We ran PBE0-D3(BJ)//ωB97X-D3(BJ) on the ion-pair process e⁻ + RuF₂(NH₂) → [RuF₂]⁻ + [NH₂]⁺ + e⁻ (gas phase) (remark: not checked against measurements; a ground state's spin is unsure) and found that its thermodynamic threshold energy at 0 K is 11.34 eV.